DFT results

Formula; Symmetry; Theory; Result
PdMnHf2; #123; DFT (r2SCAN); net magnetization 0.00 μB per atom
C7H13O8N; P1; r²SCAN+rVV10; "hole mass mh at 18 degrees from [1−10] 6.1 m_e; valence-band hole effective mass at an angle of 18° to the reciprocal axis c* 33 m_e"
V2CrRbO7; #13; r²SCAN+U; bulk modulus K 70 GPa
ordered Ba0.5Sr0.5Zn; #123; DFT (r2SCAN); "unscreened Drude plasma frequency ħω_p 4.35 eV; lowest unscreened intraband plasma energy over electric-field directions 3.82 eV; lowest plasmon energy 8.83 eV; localized surface plasmon resonance quality factor −ε1/ε2 at 633 nm 0.63; αs (opaque sample) 33 %; fraction of daylight transmitted by a 10-nm-thick film 39 %"
Pd6Ag2Ge; P-62m; DFT (r2SCAN); "Pd 4d contribution to N(EF) in states per eV per Pd atom 0.28; Ag 4d contribution to N(EF) in states per eV per Ag atom 0.068; Ge 4s contribution to N(EF) in states per eV per Ge atom 0.11; Ge 4p contribution to N(EF) in states per eV per Ge atom 0.25"
Rh6MoMg; #123; DFT (r2SCAN); (ρλ)_max (worst transport axis) 9.23 ×10⁻¹⁶ Ω m²
AlAgLa; #12; DFT (r2SCAN); "hyperbolic spectral bandwidth Δ(ħω) 0.00 eV; average interband contribution to Im(ε) in the 800–2500 nm range 30"
CoTe6O13; #2; r²SCAN+U; Co spin moment magnitude (with SOC) 2.62 μ_B
NbRuGe; P-62m; DFT (r2SCAN); average interband contribution to Im(ε) in the 800–2500 nm range 42
InScSrBr6; #163; r²SCAN+rVV10; volume 35.0 A^3/atom
ordered ZrGe0.5Si0.5; #11; DFT (r2SCAN); "C44 137 GPa; C55 85.6 GPa; C66 74.8 GPa; C15 -28.0 GPa; C25 17.5 GPa; C35 -4.2 GPa"
ZnRu2Ta; #225; DFT (r2SCAN); "5d-projected electron count per Ta site in the occupied bands 3.8; EF-referenced center of mass of the occupied Ta 5d partial DOS -2.75 eV; 4d-projected electron count per Ru site in the occupied bands 7.5; EF-referenced center of mass of the occupied Ru 4d partial DOS -2.19 eV; 3d-projected electron count per Zn site in the occupied bands 9.9; EF-referenced center of mass of the occupied Zn 3d partial DOS -6.75 eV"
NpAg2CaCl8; #10; r²SCAN+rVV10; "4d-projected electron count per Ag site in the occupied bands 9.9; centre of gravity of the occupied Ag 4d states with respect to the top of the valence band -1.84 eV; 6d-projected electron count per Np site in the occupied bands 2.1; 5f-projected electron count per Np site in the occupied bands 3.9; centre of gravity of the occupied Np 5f states with respect to the top of the valence band -1.37 eV; 3p-projected electron count per Cl site in the occupied bands 5.5"
PaRb2I4Br2; #12; r²SCAN+rVV10; "mean Bader effective charge QB of Rb 0.86 e; mean Bader effective charge QB of Pa 2.16 e; mean Bader effective charge QB of I -0.64 e; mean Bader effective charge QB of Br -0.67 e"
CoHg2KO4; #23; hybrid DFT (HSE06); "magnitude of the largest Co magnetic moment within atomic spheres 2.91 μ_B; magnitude of the largest O magnetic moment within atomic spheres 0.19 μ_B"
V2TlRb3Cl9; #12; r²SCAN+U+rVV10; "E above hull 65 meV atom⁻¹; ρ 3.40 g/cm^3; ΔEf with SOC -1.754 eV/atom"